HSE06 ΔSCF on r2SCAN geometries gives lead substituting for gallium (Pb_Ga) in β-gallium oxide (charge -1, on the Ga site with 6 O at 1.94 to 2.07 Å, atom: Pb with 6 O at 2.28 to 2.47 Å, part of the defect) (remark: such values missed their lab check, which had only other elements; the frozen core may make Pb's shifts too large) a core-level Pb 4f binding-energy shift (relative to Pb on Ga's site at charge +1) of -2.39 eV.
DFT (r2SCAN) predicts that a pair made of phosphorus substituting for silicon and an interstitial fluorine atom (P_Si–F_i) in zinc-blende Si0.5Ge0.5 (space group F-43m) (an ordered alloy, charge 0, Cs symmetry, local vibrational mode: the 5th highest of 7, in a phonon gap) (remark: its lab check passed, but had no case like this) has a harmonic wavenumber of 268 cm-1 and a harmonic wavenumber (³⁰Si in place of ²⁸Si at a Si 1.83 Å from the defect's F) of 266 cm-1.
rev-vdW-DF2 gives the band of the Al-O stretch of O bonded to Al and Hf (mixed with the Hf-O stretch of O bonded to Al and Hf; one mode per cell) at the reacting site after the step O-H* + HfCl4 → O-HfCl3* + HCl on AlN(10-10) passivated with one OH group on every outermost Al and one H atom on every outermost N (0.9 nm² per periodic cell) (remark: the product may have lower forms) a harmonic wavenumber of 898 cm-1.
HSE06 at r2SCAN's lattice predicts that a pair made of sulfur substituting for nitrogen and zinc substituting for gallium (S_N–Zn_Ga) in wurtzite gallium nitride (space group P6_3mc) (charge 0, Cs symmetry, local vibrational mode: the highest of 3, mainly a stretch of Ga-S, in a phonon gap) (remark: its lab check passed, but had no case like this) has a harmonic wavenumber of 414 cm-1.
r2SCAN+rVV10 predicts that La-doped antipolar orthorhombic Pbca ZrO2 with 12.5% La on the cation sites and 3.12% charge-compensating O vacancies on the O sites (film constrained in plane to the (001) net of the polar phase, biaxially strained by +2%, own lowest-energy orientation, alloy modeled by one Zr28La4O62 SQS) has an effective coordination number of La of 7.1, a mean bond length of La of 2.440 Å, an effective coordination number of Zr of 6.4, a mean bond length of Zr of 2.147 Å, an effective coordination number of O of 3.2 and a mean bond length of O of 2.159 Å.
DFT (r2SCAN) gives Zn migration by the vacancy mechanism in Ta2N (space group P-31m) (on Ta's site, paired with a vacancy of Ta) a Bader charge of Zn (in the lowest state) of 0.23 e, a magnetic moment of Zn (in the lowest state) of 0 μB, a relaxation volume (in the lowest state) of -4.9 Å³, a shortest Zn-N distance (in the lowest state) of 2.25 Å and a shortest Zn-Ta distance (in the lowest state) of 2.83 Å.
TASK on r2SCAN geometries gives InAs (F-43m) with F on 3.12% of the As sites (5.6×10²⁰ cm⁻³) (periodic array of neutral dopants, at the undoped r2SCAN+rVV10 lattice, site symmetry mm2, no spin-orbit coupling) (remark: not checked against measurements; other states lie between the host-like edges) a computed change in the band gap on doping (between the host-like band edges) of 0.328 eV.
rev-vdW-DF2 predicts that the band of the Mo-Cl stretch of Cl bonded to Mo (one mode per cell) at the reacting site after the step O-H* + MoO2Cl2 → O-MoO2Cl* + HCl on hydroxylated (001) face of monoclinic-phase HfO2 with bridge-bonded OH at an areal density of 7.6 nm⁻² (1.1 nm² per periodic cell) (remark: the product may have lower forms) has a mean length of the stretching bonds of 2.371 Å.